1. SnSi2Ge3 (I-4m2), +2% biaxial strain in the (001) plane: GFN1-xTB (tight binding) lowest zone-center optical phonon frequency (negative if imaginary) 49.37 cm^-1
2. ordered Zr0.5Hf0.5O2 (P-4m2), +2% biaxial strain in the (001) plane: PBEsol strain component in the direction normal to (001) -0.755 %
3. HP3-silicon disulfide: PBE+D3(BJ) lowest zone-center optical phonon frequency (negative if imaginary) 126.8 cm^-1, mean clamped-ion dielectric constant 5.494
4. ordered Zr0.75Hf0.25Se2 (P-4m2): SevenNet-l3i5 (machine-learned potential) volume per atom 24.3 Å³/atom
5. CdHgSeTe (P3m1), -3% biaxial strain in the (0001) plane, other dimensions held: TPSS E(ε) − E(0) 17.50 meV atom⁻¹, average in-plane normal stress (+ tensile, − compressive) -2.975 GPa
6. LaIBr (P6_3mc): MACE-MPA-0 (machine-learned potential) (remark: doubtful: it includes the strain energy of another functional's geometry) total energy with respect to the P-6m2-ordered phase -5.985 meV atom⁻¹
7. hexagonal dichromium nitride, +0.75% biaxial strain in the (0001) plane: PBEsol lattice parameter a 4.753 Å, cell length c 4.324 Å, density ρ 6.948 g/cm³, avg. NN distance rNN 1.904 Å, min. N–1NN distance 1.899 Å, longest N bond length in the first coordination shell 1.923 Å; vs observed: unstrained Cr2N (hexagonal close-packed, N superlattice, P-31m): a = 4.805, c = 4.479 Å (N-rich end of homogeneity range); unstrained Cr2N (hexagonal, P-31m): density = 6.51 g/cm³ (theoretical)
8. Tl3Mn2F7 (I4/mmm): PBE+U net magnetization 0.00 Bohr magnetons per atom
9. AlCu (P-6m2), +0.8% biaxial strain in the (0001) plane: LDA lowest zone-center optical phonon frequency (negative if imaginary) 182.2 cm^-1
10. cobalt(II) bromide, nanosheet, on the lattice of CoCl2: PBEsol net magnetization 0.96 Bohr magnetons per atom
11. CrNbTe4 (P2/m), on the lattice of CrVTe4: rev-vdW-DF2 mean density of states in a window of roughly ±0.2 eV centred on EF 0.558 states/eV per atom, spin polarization around the Fermi energy 2.03 %, highest spin moment of any atom 2.621 Bohr magnetons
12. NiCuAl2 (Cm): SevenNet-0 (machine-learned potential) lowest zone-center optical phonon frequency (negative if imaginary) 111.7 cm^-1
13. InGaAl2O6 (R3), -1% biaxial strain in the (0001) plane: PBE computed energy gap 3.10 eV
14. MoS2, sheet, -1% uniaxial strain along a shortest lattice vector: PBE+SOC EA 4.25 eV
15. CsLiMn3O6 (C2): r2SCAN+rVV10 net magnetization 0.27 Bohr magnetons per atom
16. Ga2AlPAs2 (I-4m2), -2.4% biaxial strain in the (100) plane: PBEsol+D3(BJ) electron effective mass 0.35 mₑ